First-principles data

| Formula | Space group | Case | Method | Remark | Result |
|---|---|---|---|---|---|
| tetragonal tin monoxide | - | Si-on-Sn substitution (SiSn), μi = μi(pure element) for every species | hybrid DFT (HSE06) | an unsure finite-size correction; not checked against measurements | E_form (EF at midgap) -0.16 eV; ground-state defect charge for EF − EV = Eg/2 2 e; defect formation energy of the +2 charge state for EF at the valence band edge -0.51 eV; defect formation energy of the +1 charge state for EF at the valence band edge -0.32 eV; defect formation energy of the 0 charge state for EF at the valence band edge -0.08 eV |
| amorphous SiO2 with 4.1 OH per 100 Å² of surface | - | reaction O-[C4H12NSi]* + MoF6 → O-MoF5* + [C4H12NSi]F at a full inhibitor layer of bis(dimethylamino)dimethylsilane (bound by SiMe2(NMe2)2 + H* → SiC4H12N* + C2H7N; 2.1 per nm²), surface cell area 1.45 nm² | r2SCAN+rVV10 | not checked against measurements; its electronic state is in doubt; one patch of a glass that a learned potential made; the slab has a lower form | ΔEr for non-interacting reactants going to non-interacting products 0.07 eV |
| amorphous HfO2 on amorphous SiO2 | - | O atom (bonded to 1 Si at 1.62 Å and 1 Hf at 1.97 Å with an angle of 132°; 2.4 Å from the defect's centre; 1.5 Å into the amorphous SiO2 from the interface) at interstitial H (charge -1; 2.3 Å into the amorphous SiO2 from the interface) in a stack | HSE06 ΔSCF | atoms' shifts narrowly missed their lab check; one small model of the interface | O 1s BE shift vs. the same atom without the defect -2.34 eV |
| CH3C(CH)CH3 adsorbate on Ru(10-11) | - | - | rev-vdW-DF2 | - | d(C_ads–Ru_surf), shortest 2.04 Å; d(H_ads–Ru_surf), shortest 1.89 Å; C-H bond length of the adsorbed species 1.18 Å; maximum C-C bond length within the adsorbate 1.51 Å |
| isolated system of one neutral sodium atom and one neutral mercury atom | - | interaction energy as a fraction of the bare internuclear repulsion, lowest state identified | scalar-relativistic r2SCAN | not checked against measurements | screening function at r = 0.25 Å 0.166; screening function at r = 0.3 Å 0.128; screening function at r = 0.35 Å 0.100; screening function at r = 0.4 Å 0.0804; screening function at r = 0.45 Å 0.0649; screening function at r = 0.5 Å 0.0526 |
| gas-phase reaction Si(NMe2)3(NEtMe) → Si(NMe2)3 + NEtMe | - | - | a collision-limit estimate on r2SCAN-D4//PBE0-D3(BJ) | not checked against measurements | upper limit of log10 k∞ (k∞ in s⁻¹) at 200 °C -19.4; upper limit of log10 k∞ (k∞ in s⁻¹) at 300 °C -12.3; upper limit of log10 k∞ (k∞ in s⁻¹) at 400 °C -7.4 |
| tantalum nitride (TaN) | P-62m | r²SCAN geometry | PBEsol + Boltzmann transport with a constant relaxation time | the same calculation in r2SCAN missed its lab check on Hall coefficients for a constant mean free path; the mean Hall coefficient's sign depends on the scattering that is assumed | ordinary Hall effect (OHE) coefficient in a weak a-axis magnetic field at 295 K (negative for electrons) 5.45 ×10⁻¹⁰ m³/C; ordinary weak-field Hall coefficient at 295 K with the field along the c axis (negative for electron-like carriers) -0.885 ×10⁻¹⁰ m³/C; direction-averaged initial slope dρ_H/dB of the ordinary Hall resistivity at 295 K (negative if electron-like) 3.34 ×10⁻¹⁰ m³/C |
| ligand-exchange pathway from SiH2Cl2 + Al(CH3)3 to SiH2ClCH3 + Al(CH3)2Cl in the gas phase | - | - | transition-state theory with Eckart tunneling on r2SCAN-D4//ωB97X-D3(BJ) | not checked against measurements | log₁₀ of the rate coefficient in cm³ molecule⁻¹ s⁻¹ at 100 °C in the high-pressure limit -23.1; log₁₀ of the rate coefficient in cm³ molecule⁻¹ s⁻¹ at 200 °C in the high-pressure limit -21.4; log₁₀ of the rate coefficient in cm³ molecule⁻¹ s⁻¹ at 300 °C in the high-pressure limit -20.2; log₁₀ of the rate coefficient in cm³ molecule⁻¹ s⁻¹ at 400 °C in the high-pressure limit -19.3 |
| SiH2Cl2* → SiH2Cl* + Cl* on the Si-terminated Mo3Si(110) surface | - | - | RPBE//rev-vdW-DF2 | not checked against measurements | reaction energy at infinite separation of the adsorbed species 0.17 eV |
| (110) face of bare molybdenum | - | ordered monolayer of the carboxylic acid C5H10O2 (R-COOH → RCOO* + ½ H2, R = butyl), molecular coverage 4.09 nm⁻², 2 per periodic cell | rev-vdW-DF2 | this kind of calculation missed its lab check; such changes were mostly too negative; a carboxylate has bent over, and binds through its carbon too | work function change upon coating -0.80 eV |
| amorphous InGaZnO4 (a-InGaZnO4) | - | O atom (bonded to 2 In and 2 Zn; 3.10 Å from the defect) at interstitial H (charge -1; as H on metal; nearest metals Zn at 1.6 Å, Zn at 1.7 Å, Zn at 3.0 Å, Ga at 3.1 Å and Zn at 3.2 Å) | HSE06 on r2SCAN geometries | such values missed their lab check; a learned potential made the glass; usually not the lowest form at this charge | C_Q(¹⁷O) -3.21 MHz |
| a free-standing (110) film of 8 cation layers cut from monoclinic (P21/c) HfO2 | - | with 2 H2O taken up on each face per 38 Å² cell | r2SCAN on r2SCAN+rVV10 geometries | the same calculation in r2SCAN+rVV10 missed its lab check | surface energy per unit area (mean of both faces, relative to the crystal and free H2O at 0 K) 0.18 J m⁻²; E_ads per H2O on the clean slab (negative if exothermic) -1.746 eV |
| isolated system of one neutral oxygen atom and one neutral osmium atom | - | lowest electronic state found, relative to the separated-atom limit | scalar-relativistic MP2 | not checked against measurements; lacks spin-orbit coupling, which matters here | E_int at R = 1.4 Å -4.009 eV; E_int at R = 1.5 Å -5.757 eV |
| non-crystalline LaAlO3 | - | reaction La-O + H2O → La-OH + H-O of one molecule with one La-O bond, single typical site, bond length 2.5 Å, first shell of target La: 8 O, of leaving O: 1 Al and 3 La, angles to the bond at O: 92°, 98°, 104° | transition-state theory on r2SCAN+rVV10 | not checked against measurements; a learned potential made the glass; other bonds change too; may be several orders of magnitude too high; the search is unsure in glasses with a metal; includes the molecule's move from another atom, where it may react more easily; rough, as the saddle's unstable mode wasn't resolved; the attacked bond doesn't fully break; a higher saddle may lie on the way; no tunnelling or back reaction | log₁₀ of the elementary-step rate constant in s⁻¹ once the molecule has reached the bond, at 25 °C -2.2 |
| beta-silicon nitride | P63/m | Au-on-Si substitution (AuSi), M_tot = 1 μ_B at q = 0, M_tot = 0 μ_B at q = -1 | DD-r2SCAN + one-dimensional multiphonon theory with HSE06 coupling | the spin is unsure; from an extrapolated curve; near or past the s-wave limit, so it only shows fast capture; depends on where the coupling is taken; such values missed their lab check badly, and real capture can be far faster | direct MPE hole capture cross section at 300 K (initial charge -1) 4.9e-17 cm² |
| amorphous MoO3 with 4.1 OH/nm² (model of the native oxide on Mo) | - | reaction SiMe3(NMe2) → SiMe3* + NMe2* (SiMe3(NMe2) = (dimethylamino)trimethylsilane), supercell area 1.46 nm², p_gas = 10 Pa | transition-state theory on optB88-vdW//r2SCAN+rVV10 | r2SCAN+rVV10 missed its lab check on sticking probabilities; a lower, reacted state exists; an electron probably moves on adsorption; one patch of a glass that a learned potential made; the adsorbed molecule is an ion; with estimated vibrations | log k (base 10, k in s⁻¹) for the surface reaction from the adsorbed state at 250 °C -1.7 |
| Ta | Im-3m | coherent twin boundary on (112), after sliding sideways from the ideal structure | DFT (r2SCAN) | not checked against measurements | fault energy per unit area 255 mJ/m² |
| amorphous mixed oxide of indium, gallium and zinc in the atomic proportions 1:4:1 | - | H atom (of a hydroxyl; nearest O at 0.989 and 1.71 Å; its O has Ga at 2.01 Å (which has 5 O), Ga at 2.12 Å (6 O), In at 2.26 Å (5 O)) at interstitial H (charge +1; as a hydroxyl; nearest metals Ga at 2.4 Å, Ga at 2.5 Å, Ga at 2.6 Å, Ga at 2.6 Å and In at 2.7 Å) | DFT (r2SCAN) | such values missed their lab check, which had only other elements; a learned potential made the glass | ²H quadrupolar coupling constant (C_Q) 0.219 MHz; EFG asymmetry parameter η 0.06 |
| Mo((CH3)3CNH)N adsorbed on Mo/N-terminated β-Mo2N(001) | - | - | optB88-vdW//rev-vdW-DF2 | the same calculation in rev-vdW-DF2 missed its lab check | reaction energy to form it from solid molybdenum and gaseous CH4, NH3 and H2 1.74 eV |
| interstitial H in a non-crystalline In-Ga-Zn mixed oxide (In:Ga:Zn = 2:3:1 by moles of metal) | - | structure 4, 174 atoms per cell | HSE06 (relaxed in HSE06) + transition-state theory with r2SCAN prefactors | a learned potential made the glass; the activation energy is too high, to judge by measurements | diffusion activation energy of the defect (charge state +1, 100–400 °C) 1.24 eV; log D0 (base 10, D0 in cm²/s) from the Arrhenius relation D = D0 exp(-Ea/kT), q = +1, 100 to 400 °C -2.2 |
| gas-phase reaction Te(iBu)Cl → TeCl + iBu | - | - | a collision-limit estimate on ωB97M-V//PBE0-D3(BJ) | not checked against measurements; spin-orbit coupling is treated only roughly | upper limit of log10 k∞ (k∞ in s⁻¹) at 200 °C -5.1; upper limit of log10 k∞ (k∞ in s⁻¹) at 300 °C -0.9; upper limit of log10 k∞ (k∞ in s⁻¹) at 400 °C 2.0 |
| bare Si(100), with buckled dimers (p(2×2)) | - | reaction Hf(NEtMe)4 → Hf(NEtMe)3* + NEtMe* (dissociative adsorption), 1.18 nm² cell | r2SCAN+rVV10 | - | ZPE correction to the adsorption energy of the unreacted adsorbed state 0.06 eV |
| freestanding (100)-oriented ZrO2 thin film 6 cation layers thick, cut from the ferroelectric orthorhombic Pca2_1 phase | - | polar axis: c, biaxial strain: -3%, adsorbates: none | one-shot HSE06 on r2SCAN+rVV10 orbitals and geometries | this method missed its lab check; the k-mesh can miss a band edge | IP (bulk VBM, average of both sides) 8.69 eV |
| amorphous SiCN:H with a hydrogen content of 21 at.% (simulation cell Si46N32C26H28) | - | reaction Si-N + HF → Si-F + H-N of one molecule with one Si-N bond, one representative 1.79 Å bond, attacked Si coordinated by 3 N and 1 C, leaving N by 3 Si at 116° and 120° to that bond | r2SCAN on r2SCAN+rVV10 geometries | barely checked against measurements; the glass is a bond-switching model; this glass's gap and easiest reactions may be those of defects; probably about 0.2 eV too low, to judge by coupled cluster on molecules; the attacked bond doesn't fully break; a higher saddle may lie on the way | E(TS) − E(free molecule) − E(empty glass) 0.95 eV; transition-state energy above the molecule's lowest state beside the bond 1.51 eV |